DFT results

[r2SCAN+rVV10] wurtzite-structure ZnO, film orientation (0001), biaxial strain ε = -3%: mean net Bader charge of Zn = 1.29 e, mean net Bader charge of O = -1.29 e
[r2SCAN+rVV10] wurtzite ZnO doped with 16.7% Be on the cation sites, σ = 0, single SQS configuration, Zn40Be8O48: mean net Bader charge of Zn = 1.29 e, mean net Bader charge of Be = 1.76 e, mean net Bader charge of O = -1.37 e
[r2SCAN+rVV10] h-BN-like ZnO with 33.3% Ca substitution on the cation sublattice, layers constrained to be planar, σ = 0, single SQS configuration, Zn32Ca16O48: mean net Bader charge of Zn = 1.28 e, mean net Bader charge of Ca = 1.52 e, mean net Bader charge of O = -1.36 e
[r2SCAN+rVV10] wurtzite ZnO with Mg on 16.7% of the cation sites, (0001) film at +3% biaxial strain, one quasi-random Zn40Mg8O48 cell: mean net Bader charge of Zn = 1.28 e, mean net Bader charge of Mg = 1.74 e, mean net Bader charge of O = -1.36 e